First-principles data

Compound, System, Method, Remark, Result
"trimethylsilylated α-cristobalite SiO2(101) (2.4 OSiMe3/nm², 2.4 OH/nm²)", "Cl atom (bonded to C of the surface; accepting an H bond from O) of reacted Cl2 (split into CH3Cl (with CH3 from the slab, with no bond to the surface) and Cl (on Si)), coverage 0.61 × 10¹⁴ cm⁻²", r2SCAN+rVV10, one of several forms of this termination; other products may be lower, Cl(adsorbate)-C(surface) bond distance 1.79 Å; H···A hydrogen-bond length (accepted from O) 2.27 Å; vertical distance above the highest heavy atom of the adsorbate-free surface -1.0 Å
gaseous carbon tetrachloride (CCl4), "Cl atom (bonded to C; one of 4 alike), isolated molecule", r2SCAN+rVV10, -, Cl–C bond length 1.77 Å